Simulation summary

Task: estimate the DFT-r2SCAN result for Ti3Pt5 on H-terminated diamond(110).
Answer: interface energy per unit area 1.02 J/m^2

Task: estimate the DFT-r2SCAN result for Ti2N on a GaN(000-1) substrate.
Answer: interface energy per unit area -0.35 J/m^2

Task: estimate the DFT-r2SCAN result for ZrOs on 4H-SiC(000-1).
Answer: interface energy per unit area 2.11 J/m^2

Q: What does DFT-r2SCAN give for CuAl2 on CdS(10-10)?
A: The interface energy per unit area is 0.29 J/m^2.

Q: What does DFT-r2SCAN give for WSi2 on a Si(001) substrate, with interfacial O?
A: The interface energy per unit area is 1.11 J/m^2.

Q: What does DFT-r2SCAN give for La3In on a Si(001) substrate?
A: The interface energy per unit area is -0.39 J/m^2.

Q: What does DFT-r2SCAN give for RhSb on a ZnO(0001) substrate?
A: The interface energy per unit area is 1.36 J/m^2.

Task: estimate the DFT-r2SCAN result for VB2 on an AlSb(110) substrate.
Answer: interface energy per unit area 1.31 J/m^2

Task: estimate the DFT-r2SCAN result for V2B3 on a Ge(001) substrate.
Answer: interface energy per unit area 1.91 J/m^2

Q: What does DFT-r2SCAN give for Pt2Si on a Si(001) substrate, with interfacial P?
A: The interface energy per unit area is 0.55 J/m^2.

Q: What does DFT-r2SCAN give for BaSi on a Si(111) substrate, with interfacial Se?
A: The interface energy per unit area is -0.23 J/m^2.

Task: estimate the DFT-r2SCAN result for PtSb on β-Ga2O3(100).
Answer: interface energy per unit area 1.10 J/m^2

Task: estimate the DFT-r2SCAN result for ZrAg on a SiGe(110) substrate.
Answer: interface energy per unit area -0.31 J/m^2

Q: What does DFT-r2SCAN give for CaMg2 on GaN(0001)?
A: The interface energy per unit area is 0.70 J/m^2.

Task: estimate the DFT-r2SCAN result for BaGe6 on InAs(001).
Answer: interface energy per unit area -0.63 J/m^2

Q: What does DFT-r2SCAN give for TiC on a GaP(001) substrate?
A: The interface energy per unit area is 0.42 J/m^2.